First-principles data

The (0 0 1) surface plane of AgFeV₂O₇ (silver iron vanadium oxide) in No. 2 (O-terminated, with Ag beneath) was studied in r2SCAN+U, where its surface relaxation Δz of the outer O atoms (relative to the slab center, outward positive) equals -0.15 Å.
The (101̄1) surface plane of TiNb₃O₆ (titanium niobium oxide) in No. 148 (O-terminated, with O and Nb beneath) was studied in r2SCAN+U, where its surface relaxation Δz of the outer O atoms (relative to the slab center, outward positive) equals -0.06 Å.
The (100) surface of BaPtCd2 in Cmcm (ending in BaPtCd2 over BaPtCd2) was studied in r²SCAN, where its surface relaxation Δz of the outer Ba atoms (relative to the slab center, outward positive) equals -0.04 Å, its surface relaxation Δz of the outer Pt atoms (relative to the slab center, outward positive) equals -0.25 Å and its surface relaxation Δz of the outer Cd atoms (relative to the slab center, outward positive) equals -0.06 Å.
The (021) surface of Rb2C2O4 in Pbam (ending in O over Rb) was studied in r²SCAN, where its surface relaxation Δz of the outer O atoms (relative to the slab center, outward positive) equals -0.33 Å.
Within r²SCAN, the (0 1 1) surface plane of TaCo₂B (tantalum cobalt boride) in No. 14 (B-terminated, with Co beneath) is found to have a surface relaxation Δz of the outer B atoms (relative to the slab center, outward positive) of -0.21 Å.
The (01-12) surface of Zr2VMo3 in R-3m (ending in half a plane of VMo over Zr) was studied in r²SCAN, where its surface relaxation Δz of the outer Mo atoms (relative to the slab center, outward positive) equals -0.17 Å and its surface relaxation Δz of the outer V atoms (relative to the slab center, outward positive) equals -0.22 Å.
the LaAuOSe (1 1 1) surface in No. 67 (terminated by half a layer of Au, with Se beneath) was studied in r²SCAN, where its surface relaxation Δz of the outer Au atoms (relative to the slab center, outward positive) equals 0.21 Å.
The (0001) surface plane of VB₃ (vanadium boride) in No. 166 (B-terminated, with B and V beneath) was studied in r²SCAN, where its surface relaxation Δz of the outer B atoms (relative to the slab center, outward positive) equals -0.16 Å.